Calculated properties

Compound  Space group  System  Method  Result
InSbSe  Cm  -  r2SCAN  n for E ∥ (θ = 14° from z, φ = 180° from x) 3.183; nb 3.511; n for E ∥ (θ = 76° from z, φ = 0° from x) 3.692
alpha-CdCrO₄  -  at 600 K  r2SCAN  lattice thermal conductivity κL 1.8 W/(m K); phonon thermal conductivity of the isotopically pure crystal 1.8 W/(m K); lattice thermal conductivity at a grain size of 100 nm 1.6 W/(m K); lattice contribution to the thermal diffusivity 0.71 mm²/s; constant-volume heat capacity 2.61 MJ/(m³ K); heat-capacity-weighted anharmonic phonon linewidth as a percentage of frequency 7.5